We ran r2SCAN+D3(BJ) on platinum nickel telluride (PtNiTe₄) (space group P2/m) and found that its mean distance from the Te site to its 3 nearest neighbours is 2.641 Å.
We ran HSE on ZnIn₂Te₂Se₂ (space group C2) and found that its mean distance from the Te site to its 3 nearest neighbours is 2.749 Å.
When SnTi2Te6 (space group C2/m) is calculated with r2SCAN+rVV10, the mean distance from the Te site to its 3 nearest neighbours is 2.835 Å.